## low-density amorphous structure of InGaZnO₄ at 5.24 grams per cubic centimetre, In atom (bonded to 5 O; 2.62 Å from the defect) at an O vacancy holding two H (charge +2; as one H on metal and a hydroxyl; the missing O was bonded to 2 In and 2 Zn; nearest metals Zn at 1.9 Å, Zn at 2.0 Å, In at 2.3 Å, In at 2.7 Å and Ga at 3.5 Å)
HSE06 on r²SCAN geometries results
remark: such values missed their lab check, which had only other elements; a learned potential made the glass; the sign means little, as η is near 1
C_Q(¹¹⁵In): -414 MHz